Calculated properties

Ti3Fe4Ga (P4/mmm), biaxially strained by +4.5% in the (001) plane by GGA-PBEsol => density of states N(E) averaged over approximately E_F ± 0.2 eV 0.766 states/eV per atom, energy difference ΔE with respect to the unstrained lattice 59.00 meV atom⁻¹, average in-plane stress (tensile positive) 16.46 GPa
MgTiPt6 (P4/mmm) by vdW-DF-cx => density of states N(E) averaged over approximately E_F ± 0.2 eV 0.654 states/eV per atom
WMoAuAl5 (Pmm2) by DFT-LDA => density of states N(E) averaged over approximately E_F ± 0.2 eV 0.187 states/eV per atom
HfAu4 (I4/m) by DFT-LDA => density of states N(E) averaged over approximately E_F ± 0.2 eV 0.269 states/eV per atom
MgAuP (P6_3/mmc), under 4 GPa by DFT-LDA => density of states N(E) averaged over approximately E_F ± 0.2 eV 0.209 states/eV per atom
Sc5RhPd4 (P4/mmm), biaxially strained by -1% in the (100) plane by r2SCAN meta-GGA => density of states N(E) averaged over approximately E_F ± 0.2 eV 0.559 states/eV per atom, average in-plane stress (tensile positive) -1.952 GPa
BaSrSnBiO6 (F-43m) by r2SCAN meta-GGA => density of states N(E) averaged over approximately E_F ± 0.2 eV 0.108 states/eV per atom
MoS2 (R-3m) by DFT-LDA => density of states N(E) averaged over approximately E_F ± 0.2 eV 0.485 states/eV per atom, average v_F 3.262 10⁵ m/s
ScHfSn (P4/nmm) by GGA-PBEsol => density of states N(E) averaged over approximately E_F ± 0.2 eV 0.666 states/eV per atom
ordered Sn0.375Ge0.25Si0.375 (P3m1), under 3 GPa by r2SCAN meta-GGA => density of states N(E) averaged over approximately E_F ± 0.2 eV 0.153 states/eV per atom
Sn2InN (R3m) by MS2 => density of states N(E) averaged over approximately E_F ± 0.2 eV 0.364 states/eV per atom, average v_F 8.477 10⁵ m/s
Fe6Sc2N (P4/mmm), on the lattice of Fe6Ga2N by GGA-PBEsol (remark: doubtful) => density of states N(E) averaged over approximately E_F ± 0.2 eV 0.957 states/eV per atom
Zr6AlSnC2 (Fm-3m) by r2SCAN meta-GGA => density of states N(E) averaged over approximately E_F ± 0.2 eV 0.563 states/eV per atom
CaZn3In (I4mm), biaxially strained by +2% in the (100) plane by r2SCAN meta-GGA => density of states N(E) averaged over approximately E_F ± 0.2 eV 0.409 states/eV per atom, energy difference ΔE with respect to the unstrained lattice 3.879 meV atom⁻¹, average in-plane stress (tensile positive) 1.526 GPa
Nb5Ru (Cmmm), +4.5% shear strain between [001] and [100] by r2SCAN meta-GGA => density of states N(E) averaged over approximately E_F ± 0.2 eV 0.744 states/eV per atom, energy difference ΔE with respect to the unstrained lattice 4.817 meV atom⁻¹, shearing stress 1.914 GPa
NaDySSe (R3m) by GGA-PBEsol => density of states N(E) averaged over approximately E_F ± 0.2 eV 1.478 states/eV per atom, average v_F 0.463 10⁵ m/s, DOS spin polarization near E_F -99.79 %, largest on-site spin moment 4.746 μ_B
Au2Te2Se (C2/m) by r2SCAN meta-GGA (remark: doubtful: the cells may differ in a second way, such as a distortion that only some of them made, so their differences needn't come from the stated change) => density of states N(E) averaged over approximately E_F ± 0.2 eV 0.461 states/eV per atom
MgIn2 (I4/mmm) by mBEEF => density of states N(E) averaged over approximately E_F ± 0.2 eV 0.397 states/eV per atom, average v_F 11.81 10⁵ m/s
Y2CoTiO6 (R-3) by GGA-PBEsol (remark: doubtful) => density of states N(E) averaged over approximately E_F ± 0.2 eV 0.579 states/eV per atom, DOS spin polarization near E_F -99.00 %, largest on-site spin moment 2.478 μ_B
BaMg2Ag4 (I4/mmm) by r2SCAN meta-GGA => density of states N(E) averaged over approximately E_F ± 0.2 eV 0.309 states/eV per atom
Cu7Sn (Fm-3m) by vdW-DF2 => density of states N(E) averaged over approximately E_F ± 0.2 eV 0.283 states/eV per atom, shear modulus (VRH average) 28.26 GPa, VRH Young's modulus 77.79 GPa, single-crystal elastic constant C11 121.1 GPa, single-crystal elastic constant C12 96.60 GPa, single-crystal elastic constant C44 48.93 GPa
Co4Cu3Ni (Immm) by r2SCAN meta-GGA => density of states N(E) averaged over approximately E_F ± 0.2 eV 0.690 states/eV per atom, DOS spin polarization near E_F -60.86 %, largest on-site spin moment 1.968 μ_B
B20 chromium monosilicide, (111) in-plane biaxial strain of +3%, no out-of-plane cell relaxation by GGA-PBEsol (remark: doubtful: the average over energy may be far from the value at the Fermi level itself, and can even change the other way) => density of states N(E) averaged over approximately E_F ± 0.2 eV 1.139 states/eV per atom
MoP2 (molybdenum diphosphide) (C2/m), under uniaxial strain of +2.4% in the [001] direction, other dimensions fixed by DFT-LDA => density of states N(E) averaged over approximately E_F ± 0.2 eV 0.220 states/eV per atom, energy difference ΔE with respect to the unstrained lattice 9.799 meV atom⁻¹, uniaxial tensile stress (negative in compression) 9.058 GPa
Ir8Ni (I4/mmm), +2% biaxial strain in the (110) plane by DFT-LDA => density of states N(E) averaged over approximately E_F ± 0.2 eV 1.084 states/eV per atom, energy difference ΔE with respect to the unstrained lattice 20.15 meV atom⁻¹, average in-plane stress (tensile positive) 11.51 GPa
FePtPdCu (F-43m) by SCAN+rVV10 => density of states N(E) averaged over approximately E_F ± 0.2 eV 0.579 states/eV per atom, average v_F 4.059 10⁵ m/s, DOS spin polarization near E_F -61.86 %, largest on-site spin moment 3.416 μ_B
CdSnBi2 (Fm-3m) by PBEsol+D3(BJ) => density of states N(E) averaged over approximately E_F ± 0.2 eV 0.575 states/eV per atom, average v_F 8.657 10⁵ m/s
CuAg7 (Fm-3m), biaxially strained by +1% in the (100) plane by r2SCAN meta-GGA => density of states N(E) averaged over approximately E_F ± 0.2 eV 0.264 states/eV per atom, energy difference ΔE with respect to the unstrained lattice 1.780 meV atom⁻¹, average in-plane stress (tensile positive) 1.743 GPa
La4Rh2Cu3Au (Cm), (001) in-plane biaxial strain of +2%, no out-of-plane cell relaxation by r2SCAN meta-GGA => density of states N(E) averaged over approximately E_F ± 0.2 eV 0.585 states/eV per atom
LiRuSi2O6 (R3) by SOGGA => density of states N(E) averaged over approximately E_F ± 0.2 eV 0.499 states/eV per atom, DOS spin polarization near E_F -97.00 %, largest on-site spin moment 0.758 μ_B
ThFe2Si2 (I4/mmm), under uniaxial strain of -3.6% in the [100] direction, other dimensions fixed by r²SCAN+rVV10 => density of states N(E) averaged over approximately E_F ± 0.2 eV 0.598 states/eV per atom
ordered Pd4Se0.5S0.5 (P-4), under uniaxial strain of +1.6% in the [100] direction, other dimensions fixed by BEEF-vdW => density of states N(E) averaged over approximately E_F ± 0.2 eV 0.521 states/eV per atom